Calculated properties

Within r2SCAN meta-GGA, oxygen vacancy in amorphous indium–gallium–zinc oxide (In:Ga:Zn atomic ratio 1:3:2) (remark: a learned potential made the glass; not checked against measurements) is found to have a standard deviation over samples of the long-range migration barrier from the deepest site (charge +2) of 0.20 eV.